DFT results

Task: estimate the LDA result for a neutral germanium-site vacancy (next to 3 Ca and 6 Mg) in CaGeMg (space group P31m) (periodic cell with 27 atoms).
Answer: maximum local spin moment 0.000 Bohr magnetons

Q: What does r2SCANh give for BrEu<sub>2</sub>H<sub>3</sub> (space group P-3m1)?
A: The maximum local spin moment is 6.602 Bohr magnetons.

Q: What does HISS give for the CoK<sub>2</sub>Pd<sub>2</sub>S<sub>4</sub>(110) surface (space group Fmmm) (5.3 Å thick layer)?
A: The maximum local spin moment is 2.114 Bohr magnetons.

Task: estimate the PBEsol result for titanium replacing niobium (site 2 of 2) in GeMgNb<sub>2</sub>O<sub>8</sub> (space group Cm) (site fraction 1/8).
Answer: maximum local spin moment 0.079 Bohr magnetons